Computed values

NiAuSn3 [P2_1/c], (110) facet, 9.2 Å thick | DFT-PBEsol | surface formation energy: 0.58 J/m²